RPBE predicts that Pt diffusion in bulk hcp Ru (remark: the same calculation in r2SCAN missed its lab check) has a relative energy of substitutional Pt, referenced to the most stable Pt state there of 0.00 eV and an energy of the Pt–vacancy pair on the Ru lattice sites above the Pt ground-state configuration there of 2.44 eV.
PBEsol gives diffusion of Pt along the Rh(111)–α-Al2O3(0001) coincidence boundary, Al2O3 being Al-terminated (commensurate 3:1 interface supercell, rotated 30°, Al2O3 strained -2.2%/-2.2%) (remark: the same calculation in r2SCAN missed its lab check; an idealized interface; the cell's two interfaces act on each other across the thin layer) a relative energy of substitutional Pt, referenced to the most stable Pt state there of 0.00 eV and an energy of the Pt–vacancy pair on the Rh lattice sites above the Pt ground-state configuration there of 1.02 eV.
r2SCAN gives diffusion of platinum along the Σ3 (111)[1-10] symmetrical tilt grain boundary in face-centered cubic copper (remark: this method missed its lab check) a relative energy of substitutional Pt, referenced to the most stable Pt state there of 0.00 eV and an energy of the Pt–vacancy pair on the Cu lattice sites above the Pt ground-state configuration there of 1.12 eV.